Simulation summary

## Ba<sub>2</sub>Zn<sub>4</sub>AlGaPb<sub>2</sub> (Amm2)
PET-MAD-S 1.6 (machine-learned potential) results
mean atomic volume: 25 Å³/atom

## VNi (P2/m)
vdW-DF3-opt1 results
remark: doubtful: the cells may differ in a second way, such as a distortion that only some of them made, so their differences needn't come from the stated change
density of states within about 0.4 eV of the Fermi energy: 1.047 states/eV per atom

## BeCdHgS<sub>3</sub> (P3m1)
WC results
hole conductivity effective mass (directional harmonic mean): 0.313 m0

## PdPt<sub>2</sub>Bi<sub>2</sub> (R-3m)
DFT-HSE06 results
remark: without LO-TO splitting
top zone-centre optical mode: 162 cm^-1